compound & space group & system & functional & result \\
\hline
MgCdZnO3 & P-3m1 & - & SevenNet-l3i5 (machine-learned potential) & Voigt–Reuss–Hill shear modulus 55.08 GPa; VRH-averaged elastic modulus E 147.3 GPa; C11 221.7 GPa; C12 115.8 GPa; C13 104.1 GPa; C33 272.6 GPa \\
GaScN2 & R3m & (11-20) surface, 9.9 Å film & HSE06 & computed band-gap energy 2.73 eV \\